Computed values

The band of the torsion of OH bonded to Zr (one mode per cell) at the reacting site after the step Zr-O-H* + Hf(NMe2)4 → Zr-O-Hf(NMe2)3* + HNMe2 (earlier: ZrCl4 binds at O-H and loses Cl as HCl, then H2O replaces the grafted group's Cl with OH, releasing HCl (three times)) on (101)-oriented alpha-cristobalite SiO2 with 4.9 Q3 Si-OH surface sites per nm² (1.6 nm² surface cell) was studied in rev-vdW-DF2 (remark: such values missed their lab check in r2SCAN+rVV10; the product may have lower forms; less sure, as it couples to atoms that were held), where its vibrational frequency in the harmonic approximation equals 338 cm^-1.